hybrid DFT (HSE06) run on BaZrO3 (I4/mcm) finished: calculated VBM–CBM gap = 4.73 eV [experiment: BaZrO3 (cubic perovskite, Pm-3m): band gap 5.3 eV]
hybrid DFT (HSE06) run on ScHf3N4 (Cmmm, No. 65), at the lattice parameters of ScTi3N4 finished: calculated VBM–CBM gap = 0.00 eV